Simulation summary

[r²SCAN] BaCu2Sn2 (space group P4/nmm): crystal density = 7.09 g/cm³, energy above the convex hull of competing phases = 65 meV atom⁻¹, cohesive energy of the solid = 3.62 eV per atom, total density of states (TDOS) at EF = 0.44 per eV per atom
[r²SCAN] Zr₃PbN (space group Cmcm, no. 63): crystal density = 8.69 g/cm³, energy above the convex hull of competing phases = -12 meV atom⁻¹, cohesive energy of the solid = 5.95 eV per atom, total density of states (TDOS) at EF = 0.44 per eV per atom
[r2SCAN+rVV10] Hf₃GeO₈ (space group I4̄2m, no. 121): crystal density = 9.50 g/cm³, energy above the convex hull of competing phases = 10 meV atom⁻¹, cohesive energy of the solid = 7.28 eV per atom
[r²SCAN] Mg₃ZnTe₄ (space group I4̄2m, no. 121): crystal density = 4.14 g/cm³, energy above the convex hull of competing phases = 12 meV atom⁻¹, cohesive energy of the solid = 2.88 eV per atom
[r²SCAN] W2Al (space group P-3m1): crystal density = 14.10 g/cm³, energy above the convex hull of competing phases = 74 meV atom⁻¹, cohesive energy of the solid = 6.54 eV per atom, total density of states (TDOS) at EF = 0.49 per eV per atom
[r²SCAN] Cu₂GeTeS₂ (space group Imm2, no. 44): crystal density = 5.19 g/cm³, energy above the convex hull of competing phases = 25 meV atom⁻¹, cohesive energy of the solid = 3.61 eV per atom
[r²SCAN] Ca2Pt2Si (space group C2/c): crystal density = 8.01 g/cm³, energy above the convex hull of competing phases = -16 meV atom⁻¹, cohesive energy of the solid = 5.12 eV per atom, total density of states (TDOS) at EF = 0.42 per eV per atom
[r²SCAN] Co₂CuSi₄ (space group R3̄m, no. 166), treated as non-magnetic: crystal density = 5.91 g/cm³, cohesive energy of the solid = 4.71 eV per atom, total density of states (TDOS) at EF = 0.208 per eV per atom
[r²SCAN] Ti₄ZnN₂ (space group Cmcm, no. 63): crystal density = 5.51 g/cm³, energy above the convex hull of competing phases = 16 meV atom⁻¹, cohesive energy of the solid = 5.54 eV per atom, total density of states (TDOS) at EF = 0.34 per eV per atom
[r²SCAN] MgZnGa (space group Pnma, no. 62): crystal density = 5.06 g/cm³, cohesive energy of the solid = 2.14 eV per atom, total density of states (TDOS) at EF = 0.245 per eV per atom
[r²SCAN] Ti₄CN₃ (space group Pm3̄m, no. 221): crystal density = 5.30 g/cm³, energy above the convex hull of competing phases = 5 meV atom⁻¹, cohesive energy of the solid = 6.82 eV per atom, total density of states (TDOS) at EF = 0.36 per eV per atom
[r²SCAN] CaSiO₃ (space group P2₁/c, no. 14): crystal density = 3.15 g/cm³, energy above the convex hull of competing phases = 30 meV atom⁻¹, cohesive energy of the solid = 6.30 eV per atom; vs expt.: CaSiO3 (monoclinic): density = 2.92 g/cm³ (298 K)
[r²SCAN] KAl(SO₄)₂ (space group P3̄m1, no. 164): crystal density = 2.64 g/cm³, energy above the convex hull of competing phases = 38 meV atom⁻¹, cohesive energy of the solid = 4.75 eV per atom; vs expt.: KAl(SO4)2 (P321): density = 2.75 g/cm³
[r2SCAN+rVV10] LiAg₇Cd₄Si₄Te₈Se₈ (space group P1, no. 1): crystal density = 5.57 g/cm³, energy above the convex hull of competing phases = 57 meV atom⁻¹, cohesive energy of the solid = 3.16 eV per atom
[r2SCAN+rVV10] Sr₂Cr₃As₂O₂ (space group I4/mmm, no. 139): crystal density = 5.67 g/cm³, energy above the convex hull of competing phases = -32 meV atom⁻¹, cohesive energy of the solid = 4.58 eV per atom, total density of states (TDOS) at EF = 0.36 per eV per atom
[r²SCAN] Co8Si31B (space group Pmm2), no spin: crystal density = 4.09 g/cm³, cohesive energy of the solid = 4.80 eV per atom, total density of states (TDOS) at EF = 0.183 per eV per atom
[r²SCAN] h-ZrRuAs: crystal density = 9.02 g/cm³, energy above the convex hull of competing phases = 7 meV atom⁻¹, cohesive energy of the solid = 5.89 eV per atom, total density of states (TDOS) at EF = 0.79 per eV per atom
[r2SCAN+rVV10] Zn₃In₂Te₆ (space group R3, no. 146): crystal density = 5.69 g/cm³, energy above the convex hull of competing phases = 18 meV atom⁻¹, cohesive energy of the solid = 2.76 eV per atom
[r2SCAN+rVV10] Pb₂InI₅ (space group I4/mcm, no. 140): crystal density = 6.53 g/cm³, energy above the convex hull of competing phases = 16 meV atom⁻¹, cohesive energy of the solid = 2.68 eV per atom
[r²SCAN] Ca3Al2Ge2 (space group Immm): crystal density = 3.06 g/cm³, energy above the convex hull of competing phases = -12 meV atom⁻¹, cohesive energy of the solid = 3.64 eV per atom, total density of states (TDOS) at EF = 0.24 per eV per atom
[r²SCAN] AlSiTe₃ (space group P3̄1m, no. 162): crystal density = 4.75 g/cm³, energy above the convex hull of competing phases = 9 meV atom⁻¹, cohesive energy of the solid = 3.35 eV per atom
[r²SCAN] Mn₃Pd₅Sn₂ (space group R3̄m, no. 166): crystal density = 9.66 g/cm³, energy above the convex hull of competing phases = 15 meV atom⁻¹, cohesive energy of the solid = 4.19 eV per atom, total density of states (TDOS) at EF = 0.41 per eV per atom
[r²SCAN] NaYI₄ (space group P2/c, no. 13): crystal density = 4.15 g/cm³, energy above the convex hull of competing phases = 32 meV atom⁻¹, cohesive energy of the solid = 3.27 eV per atom
[r²SCAN] Mg₁₆Sn₁₆(CN₂)N₃₀ (space group P1, no. 1), treated as non-magnetic: crystal density = 5.00 g/cm³, cohesive energy of the solid = 4.11 eV per atom, total density of states (TDOS) at EF = 0.029 per eV per atom